DFT results

orthorhombic V2Ir5Pd in Amm2 by DFT (r2SCAN) -> formation energy -0.5 eV/atom
ScFe2Ge2 in Pbcm by DFT (r2SCAN) -> electrons per atom (filled shells, Ge 4p) 3.1, band centre from the valence band top (filled shells, Ge 4p) -3.86 eV
hexagonal Sc3Ru3Ga2B in P-62m by DFT (r2SCAN) -> permittivity at 633 nm (ε1) 2.9, permittivity at 633 nm (ε2) 22
rhombohedral Rh3Zn3Sb in R-3m by DFT (r2SCAN) -> elastic constant (C11) 270 GPa, elastic constant (C12) 134 GPa, elastic constant (C13) 95.8 GPa, elastic constant (C33) 246 GPa, elastic constant (C44) 44.4 GPa, elastic constant (C14) 30.1 GPa
orthorhombic Sr4Pd3Ga in Pmm2 by DFT (r2SCAN) -> mean Bader basin volume (Sr) 22.0 Å³, mean Bader basin volume (Pd) 35.7 Å³, mean Bader basin volume (Ga) 33.4 Å³
orthorhombic Ca2NiIrSn2 in Ibam by DFT (r2SCAN) -> resistivity times mean free path along worst axis 33.3 ×10⁻¹⁶ Ω m², spin polarisation of current 8 %
tetragonal Pd6AuSn in P4/mmm by DFT (r2SCAN) -> field gradient Vzz (Sn) -3.51 ×10²¹ V/m², field gradient's asymmetry (Sn) 0.00
tetragonal Ni9Ga2As in P4/mmm by DFT (r2SCAN) -> plasma frequency 1.92 eV, rms Fermi velocity 1.86 ×10⁵ m/s, resistivity times mean free path 28.8 ×10⁻¹⁶ Ω m², lowest plasma frequency 0.92 eV, highest plasma frequency 2.26 eV, resistivity times mean free path along best axis 20.5 ×10⁻¹⁶ Ω m²
orthorhombic Bi2InTaO7 in Imma by r2SCAN shifted to the HSE06 gap -> refractive index at long wavelengths 2.37, electronic permittivity 5.61, refractive index at 589 nm 2.47, birefringence at long wavelengths 0.040, birefringence at 589 nm 0.056, Abbe number 17
tetragonal MgMn3Te4 in P-4m2 by r2SCAN+rVV10 -> largest spin moment within a sphere 4.35 μB
tetragonal SrLa2Ni2 in P4/mbm by DFT (r2SCAN) -> mean Bader basin volume (Sr) 25.0 Å³, mean Bader basin volume (La) 27.7 Å³, mean Bader basin volume (Ni) 26.2 Å³
orthorhombic La3Co2Ge7 in Cmmm by DFT (r2SCAN) -> elastic constant (C44) 43.4 GPa, elastic constant (C55) 64.7 GPa, elastic constant (C66) 45.4 GPa